Computed values

| Formula | Space group | Case | Functional | Result |
|---|---|---|---|---|
| AlCoNiPt | R3m | - | MACE-MPA-0 (machine-learned potential) | Voigt–Reuss–Hill shear modulus 75.30 GPa; E<sub>VRH</sub> 199.2 GPa; stiffness matrix element C11 292.8 GPa; stiffness matrix element C12 135.5 GPa; stiffness matrix element C13 125.4 GPa; stiffness matrix element C33 330.9 GPa |
| AuGeZr<sub>4</sub> | P4/mcc | (101)-oriented surface, 8.4 Å thick film | DFT-HSE06 | electronic density of states near the Fermi level (within about 0.2 eV) 0.648 states/eV per atom |
| Al<sub>5</sub>Cu<sub>2</sub> | - | slab model of the (101) surface, around 8 Å in thickness | DFT-HSE06 | calculated bandgap 0.0 eV |
| Ba3Mg2 | P4/mmm | (101) surface, 8.4 Å film | DFT-r2SCAN | average nearest-neighbor distance 3.662 Å; film thickness (nucleus to nucleus) 7.756 Å; closest atom–atom distance 3.210 Å |
| V2Au | C2/m | (001) surface, 11.8 Å film | DFT-r2SCAN | average nearest-neighbor distance 2.547 Å; film thickness (nucleus to nucleus) 10.53 Å; closest atom–atom distance 2.467 Å |
| AuRbS<sub>2</sub>Se | C2/c | (110)-oriented surface, 10.9 Å thick film | DFT-r2SCAN | calculated E<sub>g</sub> (direct) 1.946 eV |
| As<sub>2</sub>BaRu<sub>2</sub> | - | slab model of the (101) surface, thickness t ≈ 8 Å (ordered-cell indices), P substitution at the outermost As sites | DFT-PBEsol | average nearest-neighbor distance 2.513 Å; thickness between the outermost atoms 6.274 Å; shortest interatomic distance between a substituted site and the remainder of the film 2.251 Å |
| CsI<sub>5</sub>Rb<sub>4</sub> | Immm | point defect Se<sub>I</sub> (site 1 of 3), 1 out of 15 | r2SCAN+D3(BJ)-ATM | total spin moment per cell 1 μB; largest on-site spin moment 0.863 μB |
| BaSrCa2Sn2 | Pmn21 | - | PET-MAD-S 1.6 (machine-learned potential) | V/N 37 Å^3/atom |
| CoI<sub>2</sub>O<sub>6</sub> | P2<sub>1</sub> | (001)-oriented surface, 9.3 Å thick film | r2SCAN+rVV10 | total magnetic moment per atom 0.3 μ_B/atom |
| Ge<sub>2</sub>OSc<sub>4</sub> | I4/mmm | (100)-oriented surface, 8.3 Å thick film | DFT-r2SCAN | electronic density of states near the Fermi level (within about 0.2 eV) 0.943 states/eV per atom |
| Hf<sub>4</sub>O | - | slab model of the (010) surface, ~14 Å thick, outermost Hf replaced by Zr | DFT-r2SCAN | electron work function 3.3 eV |